Calculated properties

| crystal | space group | case | theory | remark | result |
|---|---|---|---|---|---|
| MnP-type RhSi with its (010) face coated by a thin layer of melt-quenched SiO2 | - | layer coverage 38 nm⁻², mean over 2 configurations, surface supercell area 142 Å² | r2SCAN meta-GGA | a learned potential made the layer | mean Rh-O bond length between added atoms and the substrate 2.36 Å; mean Rh-Si bond length between added atoms and the substrate 2.46 Å; mean Si-O bond length between added atoms and the substrate 1.68 Å |
| w-aluminium nitride | - | La substituting for Al (La_Al), optimal growth conditions for doping, La at -2.05 eV and Al at -2.23 eV on a chemical-potential scale where the pure elements are 0 | r2SCAN with HSE06 band edges + a polaron self-interaction correction | not converged with the cell's size; not checked against measurements | formation energy with Fermi level at valence band top (charge +1) 2.25 eV |
| unimolecular decomposition of SnOCl2(g) to SnCl2(g) and O(g) | - | - | B2GP-PLYP-D3(BJ)//ωB97X-D3(BJ) | not checked against measurements | bond dissociation energy at 0 K 2.26 eV |
| PdMgY | P-62m, no. 189 | after r2SCAN structural relaxation | r2SCAN + spin-orbit coupling + Boltzmann transport with a constant relaxation time | the same calculation in r2SCAN missed its lab check on Hall coefficients for a constant mean free path; the mean Hall coefficient's sign depends on the scattering that is assumed; so anisotropic that a polycrystal's value can lie far from the mean | ordinary weak-field Hall coefficient at 295 K (negative if electron-like) (field along a) -1.02 ×10⁻¹⁰ m³/C; ordinary weak-field Hall coefficient at 295 K (negative if electron-like) (field along c) -9.53 ×10⁻¹⁰ m³/C; ordinary weak-field Hall coefficient at 295 K (negative if electron-like) (averaged over directions) -3.86 ×10⁻¹⁰ m³/C |